First-principles data

We ran GGA-PBEsol on triclinic ordered Zn<sub>0.5</sub>Cd<sub>0.5</sub>N<sub>6</sub> (P1) and found that its mean atomic volume is 15.2 Å3/atom.
We ran HSE on InPO4 (I41/amd) and found that its calculated band gap E<sub>g</sub> is 5.14 eV. As measured, InPO4 (orthorhombic, Cmcm) has a band gap of 4.5 eV.
We ran HSE on TiGeTe4 (P21212) and found that its enthalpy of formation is -0.28 eV per atom.
When trigonal PtSnTe<sub>3</sub>S (P3m1) (under uniaxial strain of -1% in the [11-20] direction) is calculated with r²SCAN+rVV10, the mean atomic volume is 26.3 Å3/atom.
We ran DFT-LDA on tetragonal Ti<sub>2</sub>Mo<sub>2</sub>Rh (I4/mmm) and found that its calculated band gap E<sub>g</sub> is 0.00 eV.
We ran r²SCAN on trigonal ordered Cs<sub>0.5</sub>K<sub>0.5</sub>AgTe (P-3m1) and found that its m<sub>h</sub>* (harmonic average over directions) is 0.187 m_0.
We ran r²SCAN+D3(BJ) on orthorhombic AgHS (Aem2) (-1.5% equibiaxial strain in (100)) (remark: doubtful: it relaxed to a cell whose proportions differ from the given one's by over 8%) and found that its energy relative to the unstrained structure is 0.229 meV per atom and its average in-plane stress (tensile positive) is -0.119 GPa.
When orthorhombic ordered Mg<sub>0.2</sub>Cd<sub>0.4</sub>Hg<sub>0.4</sub>Se (Imm2) is calculated with HSE, the calculated E<sub>g</sub>^dir is 1.001 eV.